First-principles data

Calculations on intermetallic Sc2TaRh9 [P4/mmm, tetragonal] with BEEF-vdW yield an electronic DOS in a window of about ±0.4 eV centered on the Fermi energy of 0.905 states/eV per atom.
With OFR2, we obtain for a Bi-for-Ge substitution (BiGe) in Nb4AlGeC2 [P-6m2, hexagonal] (doped with 25% bismuth) an electronic DOS in a window of about ±0.4 eV centered on the Fermi energy of 0.444 states/eV per atom.
Calculations on ordered Sc0.5In1.5TiZnN [Fmmm, orthorhombic] with PBEsol yield an electronic DOS in a window of about ±0.4 eV centered on the Fermi energy of 0.646 states/eV per atom.
Calculations on a neutral missing Sb atom (VSb) (site 2 of 2) in BiSb2GaTe6 [Cm, monoclinic] (supercell size: 30 atoms) with rVV10 yield an electronic DOS in a window of about ±0.4 eV centered on the Fermi energy of 0.470 states/eV per atom.